Computed values

1. P42/mnm IrO2(100) on Fd-3m MgSc2S4(110): r2SCAN+rVV10 (remark: this method failed a lab check: work of separation) interfacial work of separation 1.75 J m⁻²